DFT results

According to hybrid DFT (HSE06), vacant O site near the boundary between non-crystalline HfO<sub>2</sub> and non-crystalline InGa<sub>3</sub>Zn<sub>2</sub>O<sub>8</sub> (z = 0.7 Å into amorphous InGa<sub>3</sub>Zn<sub>2</sub>O<sub>8</sub>, with z = 0 at interface 1) (remark: one site in one model; shallow levels aren't counted; a nearby site is lower; a lower state of another sort isn't counted; a lower structure may be missing) has a stable charge state q for any E<sub>F</sub> in the a-InGa<sub>3</sub>Zn<sub>2</sub>O<sub>8</sub> gap of 2 e.
At the HISS level, Si_Ga near the a-Al<sub>2</sub>O<sub>3</sub>/a-InGa<sub>3</sub>Zn<sub>2</sub>O<sub>8</sub> interface (z = 2.0 Å into amorphous InGa<sub>3</sub>Zn<sub>2</sub>O<sub>8</sub>, with z = 0 at interface 1) (remark: one site in one model; shallow levels aren't counted) shows a stable charge state q for any E<sub>F</sub> in the a-InGa<sub>3</sub>Zn<sub>2</sub>O<sub>8</sub> gap of 1 e.